When tetragonal Ta4V3Rh in P4/mmm is calculated with HSE06, the average DOS within approximately ±0.4 eV of the Fermi level is 0.855 states/eV per atom. We ran BLYP on orthorhombic MoW2O8 in Amm2 and found that its average DOS within approximately ±0.4 eV of the Fermi level is 0.303 states/eV per atom. We ran revTPSS on C substituting for N in Na3N in Pm-3m (1 in 8) and found that its average DOS within approximately ±0.4 eV of the Fermi level is 0.620 states/eV per atom. We ran LDA on a Va(Co) (q = 0) center in tetragonal LaCoC in P42/mmc (24-site supercell) and found that its average DOS within approximately ±0.4 eV of the Fermi level is 0.703 states/eV per atom. We ran r2SCAN on a W(Ta) center in tetragonal TaZn3 in P4/mmm (substitution level 1/8) and found that its average DOS within approximately ±0.4 eV of the Fermi level is 0.256 states/eV per atom. When HfPtSe2Te2 in P-3m1 is calculated with vdW-DF2, the average DOS within approximately ±0.4 eV of the Fermi level is 0.218 states/eV per atom. When a neutral Fe vacancy in Nb2Fe in I4/mmm (27-atom cell) is calculated with HISS, the average DOS within approximately ±0.4 eV of the Fermi level is 0.453 states/eV per atom, the spin polarisation near the Fermi level is 8.77 %, the net μ_spin per cell is 5.475 μB and the maximum local spin moment is 2.633 μB. When a Ru(Ir) center in tetragonal Ir2CuZn5 in I4/mmm (substitution level 1/8) is calculated with PBEsol, the average DOS within approximately ±0.4 eV of the Fermi level is 0.344 states/eV per atom. When Mn2FeGe in P4/mmm is calculated with r2SCAN (remark: doubtful: it relaxed to a cell whose proportions differ from the given one's by over 8%), the average DOS within approximately ±0.4 eV of the Fermi level is 0.585 states/eV per atom, the spin polarisation near the Fermi level is -16.48 % and the maximum local spin moment is 3.124 μB. We ran PBEsol on a Sn(Si) center in tetragonal Ti2Mn2Ir2GaSi in P-4m2 (substitution level 1/4) and found that its average DOS within approximately ±0.4 eV of the Fermi level is 0.733 states/eV per atom, its spin polarisation near the Fermi level is -38.87 %, its net μ_spin per cell is 3.123 μB and its maximum local spin moment is 0.522 μB. We ran HSE06 on a neutral Sb vacancy (4-fold site) in Ba2ScPd4Sb3 in P-4m2 (30-atom cell) and found that its average DOS within approximately ±0.4 eV of the Fermi level is 0.477 states/eV per atom. We ran r2SCAN on orthorhombic BaSrPt2Sn6 in Amm2 and found that its average DOS within approximately ±0.4 eV of the Fermi level is 0.351 states/eV per atom, its isotropic shear modulus μ (Hill approximation) is 24.95 GPa, its Hill-averaged Young's modulus is 66.82 GPa, its energy relative to the composition-weighted average of BaPtSn3 and SrPtSn3 in their I4mm forms is 0.827 meV/atom, its Poisson's ratio (Voigt–Reuss–Hill average) is 0.339 and its longitudinal wave velocity of the polycrystalline aggregate is 3.525 km/s. We ran rev-vdW-DF2 on a Sb(W) center in trigonal TaWS2Se2 in P3m1 (substitution level 1/4) and found that its average DOS within approximately ±0.4 eV of the Fermi level is 0.494 states/eV per atom. We ran rMS-RPBEl on a H(i) (q = 0) center in trigonal Sc3Si5 in P31m (24-site supercell) and found that its average DOS within approximately ±0.4 eV of the Fermi level is 0.265 states/eV per atom. When As substituting for Au in A15 V3Au in Pm-3n (1 in 8) is calculated with r2SCAN, the average DOS within approximately ±0.4 eV of the Fermi level is 1.204 states/eV per atom. We ran r2SCAN on an Ag(Cu) center in tetragonal Ir4Cu in I4/m (substitution level 1/8) and found that its average DOS within approximately ±0.4 eV of the Fermi level is 0.890 states/eV per atom.